Computed values

C in Si(001) under −2% strain exposed to Bi at Δμ_Bi = −0.35 eV / LDA / γ 1.04 J/m2 / mean value of the surface stress -1.01 N/m / distance to the nearest boundary in the phase diagram 0.30 eV / energy change upon segregation ΔE_seg 0.333 eV